- beryllium silicon nitride [P41212, No. 92]: derived from the RPA on formation and cohesion (on PBEsol's orbitals) E_form(RPA) normalised by the number of N atoms -2.57 eV
- SrGeN2 [I-42d, No. 122]: derived from the RPA on formation and cohesion (on PBEsol's orbitals) E_form(RPA) normalised by the number of N atoms -1.28 eV
- SrZrN2 [R-3m, No. 166]: derived from the RPA on formation and cohesion (on PBEsol's orbitals) E_form(RPA) normalised by the number of N atoms -2.88 eV
- Sr2AuN [Cmcm, No. 63]: derived from the RPA on formation and cohesion (on PBEsol's orbitals) E_form(RPA) normalised by the number of N atoms -2.65 eV